formula; space group; case; functional; remark; result
NbAs; P4/nmm, tetragonal; at the lattice parameters of HfAs; DFT (PBEsol); -; "(ρλ)_ab 6.478 10⁻¹⁶ Ω m²; (ρλ)_c 23.61 10⁻¹⁶ Ω m²"
Cu2HgTiS4; I-42m, tetragonal; -; PET-MAD-S 1.6 (machine-learned potential); without LO-TO splitting; maximum zone-center phonon frequency (no LO-TO splitting) 396 cm⁻¹